formula; space group; system; theory; remark; result
FeRhPd(110) surface; P4/nmm, no. 129; thickness t = 3.8 Å; BLYP; doubtful; density of states within about 0.2 eV of the Fermi level 1.494 states/eV per atom
SnPtO₄(010) surface; Cmmm, no. 65; thickness t = 9.9 Å; DFT-r2SCAN; -; calculated band gap 0.0 eV
ZrSe3; P21/m; sheet, 2 layers; r²SCAN+D3(BJ); -; ionization potential 5.6 eV
TiPt₅; Cmmm, no. 65; -; MEAM (force field); -; volume 15 Å³ per atom
Mg₃Au₂Ag₂(0001) surface; R-3m, no. 166; thickness t = 6.7 Å; HISS; doubtful; work function 3.7 eV
Y₈RuCu₂; C2/m, no. 12; -; HISS; -; calculated band gap 0.0 eV
ordered Cd₀.₂Zn₀.₈S₀.₄Te₀.₆; Cm, no. 8; neutral V_S (next to 4 Zn), vs. pure elements, 30 atoms/cell; vdW-DF-cx; doubtful: it includes the strain energy of another functional's geometry; defect formation energy 3.3 eV
Nb4Au; C2/m; (100) surface, 6.7 Å film; DFT-HSE06; -; work function 3.4 eV
NaCuBrI(11-20) surface; P3m1, no. 156; thickness t = 4.3 Å; HISS; doubtful: it includes the strain energy of another functional's geometry; surface energy 0.1 J/m²
CaAl₂O₄; P2₁/m, no. 11; H_O (site 3 of 4), dopant: H, 12.5%; DFT (LDA); -; "net spin moment of the cell 0.985 μB; largest spin moment on one atom 0.090 μB"
ordered SrAu₂In₀.₅Ga₁.₅; P-4m2, no. 115; neutral V_Au (site 1 of 3), periodic cell with 30 atoms; DFT-r2SCAN; -; density of states within about 0.4 eV of the Fermi level 0.439 states/eV per atom
Co3Sn7; Im-3m; Ga substituting for Sn (7-fold site), 1 in 28; DFT (LDA); doubtful: it includes the strain energy of another functional's geometry; substitution energy -0.5 eV
BaFe2Si2; I4/mmm; (101) surface, 11.4 Å film; DFT (LDA); doubtful: the result may owe much to the strain of another method's geometry; net moment 0.6 μB per atom
ordered Cd₀.₁₂₅Hg₀.₈₇₅S₀.₃₇₅Te₀.₆₂₅; P1, no. 1; neutral V_S (site 2 of 3), periodic cell with 32 atoms; HSE12; -; "calculated widest gap near the Fermi level 1.299 eV; calculated gap between filled and empty levels 1.299 eV"
Cs₂TaBr₆; Fm-3m, no. 225; neutral Taᵢ, vs. pure elements, 36 atoms/cell; rMS-RPBEl; doubtful: it includes the strain energy of another functional's geometry; defect formation energy 3.4 eV
Au₁₃Ag₃; Amm2, no. 38; Li_Ag (next to 2 Ag and 10 Au), substitution level 1/6; DFT-r2SCAN; doubtful; density of states within about 0.4 eV of the Fermi level 0.254 states/eV per atom